First-principles data

At the HSE06 level, AlBP2 in R3m (sheared by +2.4% between the [1-100] and [0001] axes) shows a theoretical E_gap of 1.23 eV.

At the HSE06 level, Ag2CuAl3 in P3m1 shows a theoretical E_gap of 0.00 eV.